DFT results

- Fe-Pt-In compound Fe2Pt9In in P4/mmm: r²SCAN second-order elastic constant C11 322 GPa, second-order elastic constant C12 192 GPa, second-order elastic constant C13 197 GPa, second-order elastic constant C33 312 GPa, second-order elastic constant C44 99.1 GPa, second-order elastic constant C66 96.9 GPa
- C6H10N3O6PZn in P-1: r2SCAN+rVV10 second-order elastic constant C11 52.8 GPa, second-order elastic constant C12 16.5 GPa, second-order elastic constant C13 19.9 GPa, second-order elastic constant C22 34.1 GPa, second-order elastic constant C23 13.5 GPa, second-order elastic constant C33 43.2 GPa
- Cu3Ti2Ta2O12 (copper titanium tantalum oxide) in C2/m: r²SCAN second-order elastic constant C44 91.2 GPa, second-order elastic constant C55 160 GPa, second-order elastic constant C66 90.3 GPa, second-order elastic constant C15 1.7 GPa, second-order elastic constant C25 0.3 GPa, second-order elastic constant C35 -3.3 GPa
- Ir2CuZn in C2/m: r²SCAN second-order elastic constant C44 124 GPa, second-order elastic constant C55 89.8 GPa, second-order elastic constant C66 63.6 GPa, second-order elastic constant C15 14.8 GPa, second-order elastic constant C25 26.9 GPa, second-order elastic constant C35 -45.5 GPa
- Ca-Zn-Ga compound Ca3Zn7Ga4 in C2/m: r²SCAN second-order elastic constant C44 51.4 GPa, second-order elastic constant C55 32.7 GPa, second-order elastic constant C66 45.7 GPa, second-order elastic constant C15 1.7 GPa, second-order elastic constant C25 -11.5 GPa, second-order elastic constant C35 10.9 GPa
- Sr-Ni-Zn compound Sr3Ni4Zn2 in C2/m: r²SCAN second-order elastic constant C44 34.2 GPa, second-order elastic constant C55 15.5 GPa, second-order elastic constant C66 20.0 GPa, second-order elastic constant C15 -10.8 GPa, second-order elastic constant C25 2.7 GPa, second-order elastic constant C35 -4.3 GPa
- caesium chromium triiodide (CsCrI3) in Pbcn: r2SCAN+U+rVV10 second-order elastic constant C11 28.5 GPa, second-order elastic constant C12 10.9 GPa, second-order elastic constant C13 6.5 GPa, second-order elastic constant C22 30.7 GPa, second-order elastic constant C23 6.8 GPa, second-order elastic constant C33 27.8 GPa
- AgAuSe2 (silver gold selenide) in C2/m: r²SCAN second-order elastic constant C11 38.8 GPa, second-order elastic constant C12 16.8 GPa, second-order elastic constant C13 22.4 GPa, second-order elastic constant C22 118 GPa, second-order elastic constant C23 41.6 GPa, second-order elastic constant C33 55.4 GPa